An O atom (bonded to 2 Ga and 2 Zn; 2.96 Å from the defect) at interstitial H (charge -1; as H on metal; nearest metals In at 1.7 Å, Ga at 2.7 Å, Zn at 3.0 Å, Zn at 3.3 Å and Ga at 3.5 Å) in amorphous InGaZnO4 of low density (5.24 g/cm³) was studied in r²SCAN (remark: such values missed their lab check; a learned potential made the glass; usually not the lowest form at this charge), where its ¹⁷O quadrupole coupling C_Q (eQV_zz/h) equals -2.74 MHz and its quadrupolar asymmetry parameter ηQ equals 0.34.